At the HSE06 level, a (101) surface slab of Hf5AlPb2 intermetallic (roughly 7 angstroms thick) shows a WF of 3.63 eV.

At the HSEsol level, the (010) surface of Rb2ZrCl4Br2 (C2/m) (14.5 Å film) (remark: doubtful: it includes the strain energy of another functional's geometry) shows a surface energy per unit area of 0.07 J/m^2.

According to HSE06, Va_Al^{×} (site 4 of 6) in NiAgCu2Al6 intermetallic (Cm) (30-atom supercell) has a density of states N(E) averaged over approximately EF ± 0.4 eV of 0.183 states/eV per atom.

According to PBEsol, F_O (next to 3 Lu) in lanthanum lutetium scandium oxide La2LuScO6 (P-6m2) (1 of 24 replaced) (remark: doubtful: the cell, or its vacuum, may be too small for this result) has a substitution energy of 0.93 eV.